DFT results

formula, symmetry, system, functional, remark, result
VCsCl6, R-3m, -, DFT-r2SCAN, doubtful, directionally averaged hole effective mass (harmonic mean) 2.075 m_0
BeCaSbH, P3m1, -, DFT-r2SCAN, -, directionally averaged hole effective mass (harmonic mean) 0.324 m_0; G_Hill 42.69 GPa; VRH Young's modulus 102.0 GPa; elastic modulus C11 134.6 GPa; elastic modulus C12 31.45 GPa
KCO2H, Cmcm, +2% biaxial (100) strain at constant perpendicular cell length, optPBE-vdW, doubtful, directionally averaged hole effective mass (harmonic mean) 3.059 m_0
TaLaMg2O6, R-3, "ε_[11-20] = +3%, uniaxial", DFT-PBEsol, doubtful, directionally averaged hole effective mass (harmonic mean) 2.510 m_0
AgC2N3, Cmcm, "+2% uniaxial strain along [001], other dimensions held", DFT-HSE06, doubtful, directionally averaged hole effective mass (harmonic mean) 1.395 m_0
Na2BaGeSSe3, Cmm2, -, DFT-r2SCAN, -, directionally averaged hole effective mass (harmonic mean) 1.251 m_0; configurational energy (Cm ordering taken as zero) 1.499 meV atom⁻¹
GdAgOS, P4/nmm, -, PBEsol+U+SOC, -, directionally averaged hole effective mass (harmonic mean) 0.506 m_0; largest on-site spin moment 6.811 Bohr magnetons; maximum absolute local orbital moment 0.008 Bohr magnetons
Ag2RbCsSSe, Amm2, -, DFT-r2SCAN, doubtful, directionally averaged hole effective mass (harmonic mean) 1.372 m_0
HfCa3Sr3O8, C2/m, "ε = +2% along [001], all other strain components zero", DFT-PBEsol, doubtful, directionally averaged hole effective mass (harmonic mean) 1.162 m_0
CaTl2Se2O8, R-3m, -, LAK, -, directionally averaged hole effective mass (harmonic mean) 2.004 m_0
GeAsSe, Pnna, +0.75% (001) biaxial strain, r²SCAN+D3(BJ), doubtful, directionally averaged hole effective mass (harmonic mean) 0.710 m_0
AuCuCs2Cl2Br4, I4/mmm, -, DFT-r2SCAN, -, directionally averaged hole effective mass (harmonic mean) 0.293 m_0
FeLa2LiO6, R-3, -, DFT-r2SCAN, not the ground state; doubtful, directionally averaged hole effective mass (harmonic mean) 1.511 m_0
CS2, Pnma, -, r²SCAN+D3(BJ), -, directionally averaged hole effective mass (harmonic mean) 1.601 m_0
TiSc2SbO6, R3, -, DFT-r2SCAN, -, directionally averaged hole effective mass (harmonic mean) 4.682 m_0; largest on-site spin moment 0.318 Bohr magnetons
ZrPbO3, R-3, "ε_[0001] = +0.5%, uniaxial", DFT-PBEsol, doubtful: it relaxed to a cell whose proportions differ from the given one's by over 8%, directionally averaged hole effective mass (harmonic mean) 1.156 m_0; strain energy -0.028 meV atom⁻¹; uniaxial tensile stress (negative in compression) 0.053 GPa
CuK4RbSb2, R-3m, -, DFT-r2SCAN, -, directionally averaged hole effective mass (harmonic mean) 0.934 m_0; G_Hill 5.30 GPa; VRH Young's modulus 14.42 GPa; elastic modulus C11 33.61 GPa; elastic modulus C12 12.05 GPa
WSSe, Pm, -, GFN1-xTB (tight binding), doubtful: it relaxed to a cell whose proportions differ from the given one's by over 8%, directionally averaged hole effective mass (harmonic mean) 0.716 m_0
TlAsP2S6, P2_1, -, DFT-PBEsol, -, directionally averaged hole effective mass (harmonic mean) 1.546 m_0
Hg3ZnMg2O6, C2/m, -, DFT-PBEsol, -, directionally averaged hole effective mass (harmonic mean) 1.689 m_0
AuHg2InS4, Pmn21, -, DFT-r2SCAN, doubtful, directionally averaged hole effective mass (harmonic mean) 1.453 m_0
ZnMgCd6S6Se2, Fmm2, +3.6% biaxial (010) strain at constant perpendicular cell length, AK13, -, directionally averaged hole effective mass (harmonic mean) 0.709 m_0
Mg6Te5Se, C2/m, shear strain of +3.6% between the [001] and [010] directions, revTPSS, -, directionally averaged hole effective mass (harmonic mean) 0.326 m_0
SnSr6O8, Fm-3m, -, DFT-r2SCAN, -, directionally averaged hole effective mass (harmonic mean) 1.306 m_0; G_Hill 55.66 GPa; VRH Young's modulus 139.1 GPa; elastic modulus C11 176.0 GPa; elastic modulus C12 50.89 GPa